HSEsol run on ordered In0.75Ga0.25Se in I422, No. 97, under 0.5 GPa finished: calculated band-gap energy = 0.41 eV
PET-OMat-S (machine-learned potential) run on Fe4C in Pm-3m, No. 221 finished: VRH shear modulus G = 47.19 GPa, Hill-averaged Young's modulus = 131.3 GPa, C11 = 314.1 GPa, C12 = 143.6 GPa, C44 = 31.06 GPa, VRH Poisson's ratio = 0.391